DFT results

bare (0001) face of ruthenium, reaction C11H19O2* + H2 → Hthd + H* at a full inhibitor layer of 2,2,6,6-tetramethyl-3,5-heptanedione (enol) (bound by Hthd → C11H19O2* + ½ H2; 1.9 per nm²), 1.57 nm² cell, gas at 10 Pa | transition-state theory on rev-vdW-DF2//r2SCAN+rVV10 (remark: r2SCAN+rVV10 missed its lab check on layers' densities and losses; a barrierless path may exist) | Arrhenius activation energy at 250 °C, relative to the adsorbed state 0.40 eV | log10 of the rate constant from the adsorbed state in s⁻¹ at 250 °C 7.8 | log10 of the rate constant of the reverse reaction in s⁻¹ at 250 °C 6.8 | log10 of the probability of reaction per gas-surface collision at 250 °C -3.4
bare Cu(111), reaction AlEt3 → C6H14Al* + H* (by C-H scission; AlEt3 = triethylaluminium) at a full inhibitor layer of aniline (bound by aniline → C6H6N* + ½ H2; 5.4 per nm²), 1.48 nm² cell, gas at 10 Pa | transition-state theory on r2SCAN+rVV10 (remark: not checked against measurements; from a constrained structure, not a true saddle; with estimated vibrations) | Arrhenius activation energy at 250 °C, relative to the adsorbed state 3.99 eV | log10 of the pre-exponential factor for the reaction from the adsorbed state in s⁻¹ at 250 °C 12.5 | log10 of the rate constant from the adsorbed state in s⁻¹ at 250 °C -25.9 | log10 of the probability of reaction per gas-surface collision at 250 °C -39.3
bare (110) face of tungsten, reaction [C8H17S]* + Mo(CO)6 → [C8H17S]Mo(CO)5* + CO at a full inhibitor layer of 1-octanethiol (bound by OctSH → C8H17S* + ½ H2; 6.1 per nm²), 1.48 nm² cell, gas at 10 Pa | transition-state theory on optB88-vdW//r2SCAN+rVV10 (remark: not checked against measurements; from a constrained structure, not a true saddle; with estimated vibrations) | Arrhenius activation energy at 250 °C, relative to the adsorbed state 5.11 eV | log10 of the rate constant from the adsorbed state in s⁻¹ at 250 °C -39.2 | log10 of the probability of reaction per gas-surface collision at 250 °C -52.8
OH-terminated amorphous SiO2 (4.1 OH nm⁻²), reaction RuCpEt(CO)2 → Ru(C5H5)Et(CO)* + CO (RuCpEt(CO)2 = dicarbonyl(cyclopentadienyl)(ethyl)ruthenium) at a full inhibitor layer of acetic acid (bound by AcOH + OH* → C2H3O2* + H2O; 3.4 per nm²), 1.45 nm² cell, gas at 10 Pa | transition-state theory on r2SCAN+rVV10 (remark: not checked against measurements; an unconfirmed saddle; one patch of a glass that a learned potential made; the slab has a lower form; with estimated vibrations) | Arrhenius activation energy at 250 °C, relative to the adsorbed state 2.38 eV | log10 of the pre-exponential factor for the reaction from the adsorbed state in s⁻¹ at 250 °C 13.1 | log10 of the rate constant from the adsorbed state in s⁻¹ at 250 °C -9.9 | log10 of the rate constant of the reverse reaction in s⁻¹ at 250 °C 10.5 | log10 of the probability of reaction per gas-surface collision at 250 °C -21.8
amorphous HfO2 with 6.7 OH per nm², reaction C4H11O3Si* + H2O → Si(nBu)(OH)3 + OH* at a full inhibitor layer of butyltrihydroxysilane (bound by Si(nBu)(OH)3 + OH* → SiC4H11O3* + H2O; 4.2 per nm²), 1.19 nm² cell, gas at 10 Pa | transition-state theory on HSE06-D3(BJ)//r2SCAN+rVV10 (remark: r2SCAN+rVV10 missed its lab check on layers' densities and losses; a higher saddle may lie on the way; a lower path may exist; one patch of a glass that a learned potential made; the reference surface relaxed to a lower form) | Arrhenius activation energy at 250 °C, relative to the adsorbed state 1.03 eV | log10 of the rate constant from the adsorbed state in s⁻¹ at 250 °C 2.4 | log10 of the rate constant of the reverse reaction in s⁻¹ at 250 °C 8.9 | log10 of the probability of reaction per gas-surface collision at 250 °C -7.8
Si0.5Ge0.5(100) with Si–Ge dimers each carrying OH on the Si and H on the Ge, the OH alternating sides along the row, reaction O-H* + HfCl4 → O-HfCl3* + HCl, 1.22 nm² cell, gas at 10 Pa | transition-state theory on ωB97M-V//r2SCAN+rVV10 (remark: r2SCAN+rVV10 missed its lab check on sticking probabilities; one random arrangement of the alloy) | Arrhenius activation energy at 250 °C, relative to the adsorbed state 0.78 eV | log10 of the rate constant from the adsorbed state in s⁻¹ at 250 °C 5.3 | log10 of the rate constant of the reverse reaction in s⁻¹ at 250 °C 8.7 | log10 of the probability of reaction per gas-surface collision at 250 °C -0.2
clean tungsten-terminated WC(0001), reaction [C6H5N]H* + Hf(NMe2)4 → [C6H5N]Hf(NMe2)3* + HNMe2 (Hf(NMe2)4 = tetrakis(dimethylamido)hafnium) at a full inhibitor layer of aniline (bound by aniline → C6H6N* + ½ H2; 3.4 per nm²), 0.88 nm² cell, gas at 10 Pa | transition-state theory on optB88-vdW//r2SCAN+rVV10 (remark: not checked against measurements; crowded by its periodic images; the layer has a lower form; with estimated vibrations) | Arrhenius activation energy at 250 °C, relative to the adsorbed state 0.17 eV | log10 of the rate constant from the adsorbed state in s⁻¹ at 250 °C 6.7
pristine TiN(100), reaction Ru(cymene)(chd) → Ru(cymene)* + chd* (Ru(cymene)(chd) = (1,3-cyclohexadiene)(p-cymene)ruthenium) at a full inhibitor layer of bis(dimethylamino)dimethylsilane (bound by SiMe2(NMe2)2 → SiC4H12N* + C2H6N*; 1.1 per nm²), 1.78 nm² cell, gas at 10 Pa | transition-state theory on r2SCAN+rVV10 (remark: not checked against measurements; an unconfirmed saddle; other bonds change too; with estimated vibrations) | Arrhenius activation energy at 250 °C, relative to the adsorbed state 2.13 eV | log10 of the pre-exponential factor for the reaction from the adsorbed state in s⁻¹ at 250 °C 12.6 | log10 of the rate constant from the adsorbed state in s⁻¹ at 250 °C -8.0 | lg(rf / s⁻¹) per site, reverse reaction excluded, T = 250 °C -15.7
bare (110) face of molybdenum, reaction AlCl3 → AlCl* + Cl* + Cl* at a full inhibitor layer of butanethiol (bound by BuSH → C4H9S* + ½ H2; 5.9 per nm²), 1.54 nm² cell, gas at 10 Pa | transition-state theory on rev-vdW-DF2//r2SCAN+rVV10 (remark: not checked against measurements; from a constrained structure, not a true saddle; the inhibitors move aside, over an unknown barrier; the top may be a constrained point on the way into the layer; with estimated vibrations) | Arrhenius activation energy at 250 °C, relative to the adsorbed state 2.34 eV | log10 of the rate constant from the adsorbed state in s⁻¹ at 250 °C -9.9 | log10 of the rate constant of the reverse reaction in s⁻¹ at 250 °C -2.0 | lg(rf / s⁻¹) per site, reverse reaction excluded, T = 250 °C -18.7
native cobalt oxide, modelled as wurtzite CoO(0001) with 5.7 bridging OH/nm², reaction O-H* + HfCl4 → O-HfCl3* + HCl at a full inhibitor layer of 3-hexyne (bound by hexyne + H* → C6H11*; 2.8 per nm²), 1.40 nm² cell, gas at 10 Pa | transition-state theory on optB88-vdW//r2SCAN+rVV10 (remark: not checked against measurements; from a constrained structure, not a true saddle; the true top may be higher; this method nearly closes the oxide's gap; with estimated vibrations) | Arrhenius activation energy at 250 °C, relative to the adsorbed state 0.80 eV | log10 of the rate constant from the adsorbed state in s⁻¹ at 250 °C 4.0 | log10 of the probability of reaction per gas-surface collision at 250 °C -8.9
Ge(100)-(2×1) with two H per dimer, one on each dimer atom, reaction Ge-H* + Si2H6 → Ge-SiH2(SiH3)* + H2, 1.28 nm² cell, gas at 10 Pa | transition-state theory on rev-vdW-DF2//r2SCAN+rVV10 (remark: this method missed its lab check on sticking probabilities; other bonds change too) | Arrhenius activation energy at 250 °C, relative to the adsorbed state 1.50 eV | log10 of the rate constant from the adsorbed state in s⁻¹ at 250 °C -1.3 | log10 of the rate constant of the reverse reaction in s⁻¹ at 250 °C -5.5 | log10 of the probability of reaction per gas-surface collision at 250 °C -14.5
Cu2O(100) with 5.6 bridging OH per nm² (a model of copper's native oxide), carrying the product of O-H* + Mo(NMe2)4 → O-Mo(NMe2)3* + HNMe2, reaction Mo(NMe2)3* + H2 → MoH(NMe2)2* + HNMe2, 1.43 nm² cell, gas at 10 Pa | transition-state theory on optB88-vdW//r2SCAN+rVV10 (remark: not checked against measurements; its electronic state is in doubt) | Arrhenius activation energy at 250 °C, relative to the adsorbed state 1.05 eV | log10 of the rate constant from the adsorbed state in s⁻¹ at 250 °C 0.0 | log10 of the rate constant of the reverse reaction in s⁻¹ at 250 °C 5.3 | log10 of the probability of reaction per gas-surface collision at 250 °C -13.7
β-Si3N4(0001) surface with 6.0 Cl atoms and 6.0 NH groups per nm², reaction Cl* + HfCp(NMe2)3 → NMe2* + Hf(C5H5)Cl(NMe2)2 (HfCp(NMe2)3 = (cyclopentadienyl)tris(dimethylamido)hafnium), 1.50 nm² cell, gas at 10 Pa | transition-state theory on rev-vdW-DF2//r2SCAN+rVV10 (remark: this method missed its lab check on sticking probabilities) | Arrhenius activation energy at 250 °C, relative to the adsorbed state 2.74 eV | log10 of the rate constant from the adsorbed state in s⁻¹ at 250 °C -17.9 | log10 of the rate constant of the reverse reaction in s⁻¹ at 250 °C -22.5 | log10 of the probability of reaction per gas-surface collision at 250 °C -32.6
bare (111) face of platinum, reaction C6H15O3Si* + H2 → Si(nPr)(OMe)3 + H* at a full inhibitor layer of trimethoxy(propyl)silane (bound by Si(nPr)(OMe)3 → SiC6H15O3* + ½ H2; 1.8 per nm²), 1.67 nm² cell, gas at 10 Pa | transition-state theory on rev-vdW-DF2//r2SCAN+rVV10 (remark: r2SCAN+rVV10 missed its lab check on layers' densities and losses; the saddle may be that of another motion) | Arrhenius activation energy at 250 °C, relative to the adsorbed state 0.23 eV | log10 of the rate constant from the adsorbed state in s⁻¹ at 250 °C 9.5 | log10 of the rate constant of the reverse reaction in s⁻¹ at 250 °C 3.4 | log10 of the probability of reaction per gas-surface collision at 250 °C -4.3
GaN(0001), with OH on three in four of the top Ga atoms and H2O on the rest, reaction O-H* + Ru(EtCp)2 → O-Ru(EtCp)* + EtCpH (Ru(EtCp)2 = bis(ethylcyclopentadienyl)ruthenium), 1.05 nm² cell, gas at 10 Pa | transition-state theory on optB88-vdW//r2SCAN+rVV10 (remark: r2SCAN+rVV10 missed its lab check on sticking probabilities; a lower path may exist; the polar slab has an unscreened field; the slab has a lower form) | Arrhenius activation energy at 250 °C, relative to the adsorbed state 2.29 eV | log10 of the rate constant from the adsorbed state in s⁻¹ at 250 °C -9.8 | log10 of the rate constant of the reverse reaction in s⁻¹ at 250 °C 5.6 | log10 of the probability of reaction per gas-surface collision at 250 °C -18.9
OH-terminated wurtzite ZnO(0001) with a bridging hydroxyl density of 5.6 nm⁻², reaction O-[C3H9Si]* + HfCl4 → O-HfCl3* + [C3H9Si]Cl at a full inhibitor layer of (dimethylamino)trimethylsilane (bound by SiMe3(NMe2) + H* → SiC3H9* + C2H7N; 2.8 per nm²), 1.44 nm² cell, gas at 10 Pa | transition-state theory on ωB97M-V//r2SCAN+rVV10 (remark: not checked against measurements; from a constrained structure, not a true saddle; the polar slab has an unscreened field; the top may be a constrained point on the way into the layer; with estimated vibrations) | Arrhenius activation energy at 250 °C, relative to the adsorbed state 0.49 eV | log10 of the rate constant from the adsorbed state in s⁻¹ at 250 °C 7.4 | log10 of the probability of reaction per gas-surface collision at 250 °C -6.6